Simulation summary

[r2SCAN+rVV10] cesium auride (110)/silver aluminum sulfide (101): work of separation per unit area = 0.80 J/m2, d_min (film–substrate) = 2.43 angstrom, interface dipole potential step ΔV = -3.23 eV